First-principles data

- ZrHfSe₄ (No. 11): DFT-r2SCAN shortest interatomic distance 2.664 Å
- CrCdSe₂ (112̄0) (No. 160), 4.2 Å film: DFT-PBEsol net magnetic moment μ 1.00 Bohr magnetons per atom
- Ti₂CO (No. 166), N_O defect, 1 in 7: SevenNet-l3i5 (machine-learned potential) energy of substitution 1.58 eV
- Cu2Sb-type MnAlGe (P4/nmm), (100) surface, 3.8 Å film: DFT-PBEsol specific surface energy 1.65 J/m²